DFT results

1. a single Au adatom on Mo(110) under 1.5% of biaxial tension: r2SCAN+rVV10 minimum adatom–Mo distance in the ground-state adsorption geometry 2.68 Å, adsorption height at the most stable site, measured from the clean surface's topmost atom 2.06 Å, net Bader charge at the lowest-energy adsorption site -0.59 e, magnitude of the adatom's Hirshfeld magnetic moment (spin only) at the lowest-energy site 0.00 μB